grain boundary diffusion of Ni along the Σ5 (310)[001] symmetric tilt grain boundary in fcc Rh by DFT (PBEsol) (remark: the same calculation in r2SCAN missed its lab check) -> activation enthalpy of diffusion in the [001] direction, including any defect formation enthalpy 1.52 eV
W diffusion along the Σ11 (113)[1-10] symmetric tilt grain boundary in bcc Mo by RPBE (remark: the same calculation in r2SCAN missed its lab check) -> activation enthalpy of diffusion in the [1-10] direction, including any defect formation enthalpy 2.21 eV, activation enthalpy of diffusion in the [33-2] direction, including any defect formation enthalpy 2.44 eV, activation energy in the easiest direction minus the bulk value -2.00 eV, activation enthalpy of s·δ·Dgb relative to volume diffusion, lowest-energy direction -1.99 eV
W diffusion along the (20-21)[1-210] symmetric tilt grain boundary in hcp Ru by DFT (PBEsol) (remark: the same calculation in r2SCAN missed its lab check) -> activation enthalpy of diffusion in the [1-210] direction, including any defect formation enthalpy 3.36 eV, activation enthalpy of diffusion in the [10-1-4] direction, including any defect formation enthalpy 4.69 eV, activation energy in the easiest direction minus the bulk value -2.20 eV, activation enthalpy of s·δ·Dgb relative to volume diffusion, lowest-energy direction -2.43 eV
F diffusion along the Σ3 (111)[1-10] symmetric tilt grain boundary in fcc Ir by DFT (PBEsol) (remark: the same calculation in r2SCAN missed its lab check) -> activation enthalpy of diffusion in the [1-10] direction, including any defect formation enthalpy 2.95 eV, activation enthalpy of diffusion in the [11-2] direction, including any defect formation enthalpy 2.95 eV, activation energy in the easiest direction minus the bulk value -0.32 eV, activation enthalpy of s·δ·Dgb relative to volume diffusion, lowest-energy direction -0.60 eV
diffusion of Al along the coincidence interface between Rh(111) and Ti-terminated TiN(111), 16:13 coincidence cell, rotation angle 13.9°, TiN strained by -0.4% and -0.4% by DFT (PBEsol) (remark: the same calculation in r2SCAN missed its lab check; an idealized interface; metastable, as the host can rebuild around the defect) -> activation enthalpy of diffusion in the [-101] direction, including any defect formation enthalpy 3.39 eV, activation enthalpy of diffusion in the [1-21] direction, including any defect formation enthalpy 3.39 eV, activation energy in the easiest direction minus the bulk value -0.42 eV, activation enthalpy of s·δ·Dgb relative to volume diffusion, lowest-energy direction -0.45 eV
Si diffusion along the Σ3 (112)[1-10] symmetric tilt grain boundary in fcc Cu by RPBE (remark: the same calculation in r2SCAN missed its lab check) -> activation enthalpy of diffusion in the [1-10] direction, including any defect formation enthalpy 1.12 eV, activation enthalpy of diffusion in the [11-1] direction, including any defect formation enthalpy 1.38 eV, activation energy in the easiest direction minus the bulk value -0.44 eV, activation enthalpy of s·δ·Dgb relative to volume diffusion, lowest-energy direction -0.59 eV
antimony diffusion along the CSL heterointerface of Ru(0001) and Ti-terminated TiN(111), 16:13 coincidence cell, rotation angle 13.9°, TiN strained by 0.3% and 0.3% by DFT (PBEsol) (remark: the same calculation in r2SCAN missed its lab check; an idealized interface) -> activation enthalpy of diffusion in the [2-1-10] direction, including any defect formation enthalpy 3.96 eV, activation enthalpy of diffusion in the [01-10] direction, including any defect formation enthalpy 3.96 eV, activation energy in the easiest direction minus the bulk value -1.06 eV, activation enthalpy of s·δ·Dgb relative to volume diffusion, lowest-energy direction -2.02 eV